First-principles data

trigonal NbSnS₂Se₂ [P3m1, no. 156] (+0.8% biaxial strain in the (0001) plane) was studied in rev-vdW-DF2, where its theoretical band gap equals 0.00 eV.
Within mBJ, trigonal Al₂AsBi [P3m1, no. 156] is found to have a theoretical band gap of 0.27 eV.